Simulation summary

Pd$_2$Si (dipalladium silicide) (P$\bar{6}$2m, hexagonal), dissolved In, rich limits set by the pure elements or spontaneous vacancies, ignoring other compounds; PBEsol on r²SCAN geometries (remark: the same calculation in r2SCAN missed its lab check; this route is in doubt); equilibrium activation energy for diffusion by the Pd vacancy mechanism, relative to its most stable site (Pd-rich limit): 5.59 eV; equilibrium activation energy for diffusion by the Pd vacancy mechanism, relative to its most stable site (Si-rich limit): 1.75 eV